| Formula | Space group | System | Theory | Remark | Result |
|---|---|---|---|---|---|
| HfSiO4 | I41/amd | Bi on Si's site | r²SCAN with HSE06 band edges | spin-orbit coupling matters here, and is left out; may be too deep; a charge may not be stable; the host's gap may be too narrow; this method missed its lab check | (2-/-) double acceptor level above the valence band 6.33 eV; (2-/-) double acceptor level below the conduction band 0.92 eV; (3-/2-) triple acceptor level above the valence band 6.34 eV; (3-/2-) triple acceptor level below the conduction band 0.91 eV |
| rutile GeO2 | P42/mnm | As on Ge's site next to As on Ge's site, in its lowest form at each charge | DD-r²SCAN | the pair may not be bound; its two charges lie on unlike sites or axes; not checked against measurements | (0/2+) transition level above the valence band 4.06 eV; ∂(ε(+2/0) − E_VBM)/∂P 31 meV/GPa; shift per unit pressure of the (+2/0) trap depth measured from the conduction band edge, EC − ET 21 meV/GPa |
| theta-Al2O3 | - | N_O–N_O center, in its lowest form at each charge | r2SCAN | the pair may not be bound; its two charges lie on unlike sites or axes; not checked against measurements | (2-/0) transition level above the valence band 3.04 eV; ∂(ε(0/-2) − E_VBM)/∂P 13 meV/GPa; shift per unit pressure of the (0/-2) trap depth measured from the conduction band edge, EC − ET 32 meV/GPa |
| quartz (SiO2) | P3_221, trigonal | B_Si–Cu_i center, net spin 0 μB at charge 0 and 1 μB at charge -1 | HISS | one charge is never the lowest (negative U); this method missed its lab check | (-/0) acceptor level above the valence band 8.12 eV; (-/0) acceptor level below the conduction band 0.85 eV |
| monoclinic HfO2 | P21/c | Al on Hf's site next to a vacancy of O, on the O site with 4 Hf neighbours at a mean 2.20 Å, net spin 0 μB at charge -1 and 1 μB at charge -2 | HISS | the pair isn't bound at some charges; this method missed its lab check | (2-/-) double acceptor level above the valence band 6.37 eV; (2-/-) double acceptor level below the conduction band 0.21 eV |
| HfZrO4 | Pc, monoclinic | Vac_O–Vac_O center, on the O site with 2 Hf + 1 Zr neighbours at a mean 2.11 Å and the O site with 2 Hf + 2 Zr neighbours at a mean 2.19 Å, net spin 1 μB at charge -1 and 0 μB at charge -2, in a metastable form at charge -1 | HSE06 | one charge is never the lowest (negative U) | (2-/-) double acceptor level above the valence band 4.85 eV; (2-/-) double acceptor level below the conduction band 0.77 eV |
| sinoite (Si2N2O) | - | Mn_Si center, net spin 3 μB at charge 0 and 4 μB at charge -1 | HISS | this method missed its lab check | (-/0) acceptor level above the valence band 2.25 eV; (-/0) acceptor level below the conduction band 5.18 eV |
| m-ZrO2 | - | Be_Zr center, net spin 1 μB at charge -1 and 0 μB at charge -2 | r2SCAN | it has rearranged away from the named sites; one charge is never the lowest (negative U); this method missed its lab check | (2-/-) double acceptor level above the valence band 0.31 eV; (2-/-) double acceptor level below the conduction band 3.85 eV |